Calculated properties

amorphous InGaZnO4, O atom (bonded to 2 In and 1 Zn; 3.34 Å from the defect) at an O vacancy (charge 0; the missing O was bonded to 2 In and 2 Zn; nearest metals In at 1.4 Å, Zn at 1.8 Å, In at 2.4 Å, Zn at 2.8 Å and In at 3.8 Å) by HSE06 on r2SCAN geometries (remark: such values missed their lab check; a learned potential made the glass) → electric quadrupole coupling constant C_Q of the O-17 nucleus -2.39 MHz